With HSE06, we obtain for trigonal BaSrPt2Ga2 (space group P-3m1) a mean atomic volume of 26 A^3/atom.
With HISS, we obtain for orthorhombic LiSi2P3 (space group Imm2) a mean atomic volume of 19 A^3/atom.